Simulation summary

Ca9Ge3N2 (P-3m1) by DFT (r2SCAN) (remark: metallic, and in good metals electrons carry most of the heat) => bulk over shear modulus 1.50, longitudinal sound speed 5.38 km/s, transverse sound speed 3.20 km/s, mean sound speed 3.54 km/s, Debye temperature 366 K, minimum lattice thermal conductivity 0.79 W/(m K)
Sc3Mg2Ga4 (C2/m) by DFT (r2SCAN) (remark: metallic, and in good metals electrons carry most of the heat) => bulk over shear modulus 1.51, longitudinal sound speed 5.47 km/s, transverse sound speed 3.24 km/s, mean sound speed 3.59 km/s, Debye temperature 401 K, minimum lattice thermal conductivity 0.94 W/(m K)
Sr3Si4 (Immm) by DFT (r2SCAN) (remark: metallic, and in good metals electrons carry most of the heat) => bulk over shear modulus 1.42, longitudinal sound speed 5.41 km/s, transverse sound speed 3.26 km/s, mean sound speed 3.60 km/s, Debye temperature 365 K, minimum lattice thermal conductivity 0.77 W/(m K)
C9H6N3O7Tb (P-1) by r2SCAN+rVV10 => bulk over shear modulus 2.11, longitudinal sound speed 4.36 km/s, transverse sound speed 2.35 km/s, mean sound speed 2.62 km/s, Debye temperature 361 K, minimum lattice thermal conductivity 1.1 W/(m K)
SrBiO2I (Cmcm) by DFT (r2SCAN) => bulk over shear modulus 1.80, longitudinal sound speed 3.33 km/s, transverse sound speed 1.88 km/s, mean sound speed 2.09 km/s, Debye temperature 218 K, minimum lattice thermal conductivity 0.48 W/(m K)
AgNbF6 (P-31c) by DFT (r2SCAN) => bulk over shear modulus 2.07, longitudinal sound speed 2.00 km/s, transverse sound speed 1.09 km/s, mean sound speed 1.21 km/s, Debye temperature 142 K, minimum lattice thermal conductivity 0.36 W/(m K)
BiPtSbO6 (P-31c) by DFT (r2SCAN) => bulk over shear modulus 2.37, longitudinal sound speed 5.29 km/s, transverse sound speed 2.75 km/s, mean sound speed 3.08 km/s, Debye temperature 386 K, minimum lattice thermal conductivity 1.1 W/(m K)
Ti4Ru (R-3m) by DFT (r2SCAN) (remark: metallic, and in good metals electrons carry most of the heat) => bulk over shear modulus 2.05, longitudinal sound speed 6.32 km/s, transverse sound speed 3.43 km/s, mean sound speed 3.83 km/s, Debye temperature 453 K, minimum lattice thermal conductivity 1.2 W/(m K)